TaZnAl2 (I4/mmm)
functional: PBEsol
K_0: 140 GPa